DFT results

Compound	Space group	Method	Average nearest-neighbor distance at the 2-coordinate Te site [Å]
TeOBr2I2	C2/m, monoclinic	r²SCAN+rVV10	2.023
ordered In0.5Al0.5Te	Cm, monoclinic	rVV10	2.673